First-principles data

Formula & Symmetry & Case & Functional & Remark & Result \\
\hline
the reaction cyclo[CCH2CHCHCCHCHCH]* + O* → cyclo[CCHCHCHCCHCHCH]* + OH* on Rh(100) & - & - & rev-vdW-DF2 & - & r(C···H) of the scissile bond in the transition structure 1.38 Å; H-O bond length in the transition state (forming bond) 1.22 Å; imaginary frequency of the transition state (magnitude, rigid slab) 1288 1/cm; q_ads(TS), net Bader charge -0.99 e; zero-point energy correction to the forward activation energy -0.14 eV \\
TaC & Fm-3m & interstitial Br, Br takes a site of C and pushes that atom out, under 1 bar each of HBr and H2, if no compound forms & r2SCAN+rVV10 on rescaled r2SCAN geometries & not checked against measurements; the small cell strains the interstitial, raising its energy & common logarithm of the equilibrium Br-to-host atom ratio in solid solution at 100 °C -151.9; common logarithm of the equilibrium Br-to-host atom ratio in solid solution at 400 °C -86.3; common logarithm of the equilibrium Br-to-host atom ratio in solid solution at 800 °C -55.9 \\
clean Ti(0001) surface & - & O atom (in C5H7O; bonded to C, and to 3 Ti of the surface) of reacted acetylacetone (enol) (split into C5H7O (on Ti), O (on Ti) and H (on Ti)), coverage 0.84 per nm² & r2SCAN on r2SCAN+rVV10 geometries & other products may be lower & atoms-in-molecules (AIM) charge on O in the ground state -1.18 e; Q_Bader of O (final state, incl. core-hole charge) -0.76 e; extra electrons in the adsorbate's Bader volumes with the core hole relative to the ground state (overestimate of charge transfer) 0.67 \\
Sb-substituted diamond (Fd-3m, Sb/(Sb+C) = 0.781%, Sb content 1.4×10²¹ cm⁻³) & - & periodic array of neutral dopants, at the undoped r2SCAN lattice, site symmetry -43m & r2SCAN & not checked against measurements & average first-shell distance around antimony 1.872 Å; Sb displacement from the substitutional site 0.00 Å; average nearest-neighbor distance of the replaced atom in the undoped crystal 1.541 Å \\